Task: estimate the r2SCAN result for Ba₂Ru₂O₇ (Fd3̄m).
Answer: density 6.35 g/cc, cohesive energy 5.06 eV per atom and density of states at the Fermi level 0.204 per eV per atom

Task: estimate the r2SCAN result for the (0 1 0) NaCaY₂Mn₂Zr₂O₁₂ surface (Cc).
Answer: specific surface energy 1.25 J/m²